First-principles data

O-vacancy defect in an a-In-W-O film composition of In:W = 5:1 (atomic) by DFT-r2SCAN (remark: a learned potential made the glass; probably too shallow; leaves out levels buried in the valence band) => σ(occupied KS defect level) over sites, q = 0 0.32 eV